Simulation summary

crystal	space group	method	remark	static dielectric constant
vacancy-ordered double perovskite cesium chlorostannate	Fm-3m	GGA-PBEsol	-	6.1
orthorhombic AlGaKNaTe4	I222	GGA-PBEsol	doubtful	16.1